{"formula": "CaY2Zn2", "sg": "P4/mbm", "case": "(101) surface, 11.8 Å film", "xc": "LDA", "work function [eV]": 3.17}
{"formula": "Ca2RhIn3", "sg": "P63/mmc", "xc": "HSE06", "computed band gap [eV]": 0.00}
{"formula": "MoReSe₄", "sg": "Pmmn, no. 59", "xc": "HSE06+D3(BJ)", "computed band gap [eV]": 0.00}
{"formula": "RuCuAl₃", "sg": "I4mm, no. 107", "case": "(110) facet, 8.8 Å thick film", "xc": "r2SCAN", "work function [eV]": 4.48}
{"formula": "Y₂Pt₃AlSi₄", "sg": "P4̄m2, no. 115", "case": "neutral V(Pt) center (4-fold site), 30-atom supercell, referenced to the pure elements", "xc": "r2SCAN-L", "remark": "doubtful: it includes the strain energy of another functional's geometry", "defect formation energy [eV]": 2.87}
{"formula": "ScAu₈Ag₂", "case": "(100)-oriented film, thickness: approx. 14 Å, indexing: ordered cell", "xc": "HSE06", "work function [eV]": 4.24}
{"formula": "Sb₂Se₂Te", "sg": "R3m, no. 160", "case": "P(Se) center (6-fold site), substitution level 1/14", "xc": "optB88-vdW", "computed widest gap near the Fermi level [eV]": 0.300, "computed gap between filled and empty levels [eV]": 0.000}
{"formula": "ordered Ga₀.₈Al₀.₂As₀.₂Sb₀.₈", "sg": "Cm, no. 8", "case": "(010) facet, 4.3 Å thick film", "xc": "r2SCAN", "ionization energy [eV]": 5.18}
{"formula": "Mo₃Pt₂Cu₃", "sg": "P4̄m2, no. 115", "case": "neutral Mo(Cu) center (next to 4 Cu, 4 Mo and 4 Pt), 32-atom supercell, referenced to the pure elements", "xc": "optB86b-vdW", "remark": "doubtful: it includes the strain energy of another functional's geometry", "defect formation energy [eV]": -0.24}
{"formula": "Y₃GeTe₂", "sg": "C2/m, no. 12", "case": "(010) facet, 19.0 Å thick film", "xc": "PBEsol", "density of states within about 0.2 eV of the Fermi level [states/eV per atom]": 0.391}
{"formula": "SnSi₁₃", "sg": "Imm2, no. 44", "xc": "r2SCAN+SOC", "computed widest gap near the Fermi level [eV]": 0.342, "computed gap between filled and empty levels [eV]": 0.342}
{"formula": "Ti₅NbIr₆", "sg": "Immm, no. 71", "case": "(010) facet, 10.5 Å thick film", "xc": "HSE06", "work function [eV]": 4.29}